Computed values

Compound  Symmetry  System  Functional  Remark  Result
Rb2KAu3Bi2  R-3m  at 1 GPa  r²SCAN  without LO-TO splitting  highest zone-center phonon frequency 160 cm⁻¹
rock salt ScN  Fm-3m  +4.5% uniaxial strain along [111]  SOGGA  -  density of states within about 0.2 eV of the Fermi level 0.036 states/eV per atom; energy relative to the unstrained cell 27.68 meV/atom; uniaxial stress, positive in tension 18.09 GPa
Ti2V3C4  C2/m  at 8 GPa  PET-OMAD-S (machine-learned potential)  without LO-TO splitting  highest zone-center phonon frequency 762 cm⁻¹
Ag4Al4S5O3  P1  -  GGA-PBEsol  -  bulk modulus 62 GPa
Li3SeO4F  P-43m  -  r²SCAN  -  computed smallest direct gap 5.221 eV
ullmannite-type IrSbSe  P213  -  r²SCAN  -  volume 20.1 Å³ per atom
Ti2ZrS4Se2  P3m1  +0.5% biaxial strain in the (0001) plane  LDA  -  computed band gap 0.00 eV
ordered Ge0.2Si0.8C  Imm2  on the lattice of SnSi4C5  LDA  -  computed smallest direct gap 1.360 eV